{"compound": "CoNi2Cu2", "space_group": "R3m", "method": "PET-OMat-S (machine-learned potential)", "incompressibility [GPa]": 178}
{"compound": "antiperovskite Sc₃AlC", "space_group": "Pm3̄m", "method": "PBE", "incompressibility [GPa]": 101}
{"compound": "intermetallic Ti₂NbRu₃", "space_group": "P4/mmm", "method": "PET-OMAD-S (machine-learned potential)", "incompressibility [GPa]": 217}
{"compound": "LaB6", "space_group": "Pm-3m", "system": "on the lattice of YB6", "method": "BLYP", "incompressibility [GPa]": 196, "lab value": "unstrained LaB6 (Pm-3m): bulk modulus = 163.2 GPa (single crystal, 300 K, from measured elastic constants, sound velocity)"}
{"compound": "PbGe₄Si₇", "space_group": "Cm", "method": "r2SCAN", "incompressibility [GPa]": 79}
{"compound": "CuAu-ordered Al₀.₅Ga₀.₅N", "method": "PET-OMat-S (machine-learned potential)", "incompressibility [GPa]": 180}
{"compound": "ordered CdS₀.₂₅Se₀.₂₅Te₀.₅", "space_group": "P3m1", "method": "PET-OMat-S (machine-learned potential)", "incompressibility [GPa]": 40}
{"compound": "SrCdF4", "space_group": "P4/mmm", "method": "PBE", "incompressibility [GPa]": 78}